| crystal | symmetry | case | theory | N–N bond length at the defect [Å] |
|---|---|---|---|---|
| monoclinic HfO2 | P21/c | interstitial N next to interstitial N, charge +2, at a 3-fold site of O, C1 symmetry | RPBE at r²SCAN's lattice | 1.228 |